Calculated properties

1. Au2AgPt (P2/m): DFT-PBE (remark: doubtful: it includes the strain energy of another functional's geometry) formation energy 0.04 eV/atom
2. Ga3InAs4 (Cm), (100)-plane biaxial strain: +0.8%: DFT-PBE atomic volume 25.6 Å³ per atom
3. WO3 (P-421m), -0.75% biaxial strain in the (001) plane: DFT-PBE lattice parameter a 7.577 Å, length of lattice vector c 3.969 Å, ρ 6.757 g/cc, mean nearest-neighbour (NN) spacing 1.793 Å, minimum distance from W to its nearest neighbors 1.761 Å, first-shell W bond distance (max.) 2.215 Å; vs experimental value: unstrained WO3 (monoclinic, P21/c): density 7.2 g/cm³
4. HfCdP2 (R3m), under an applied pressure of 1 GPa: PET-MAD-S 1.6 (machine-learned potential) atomic volume 24.8 Å³ per atom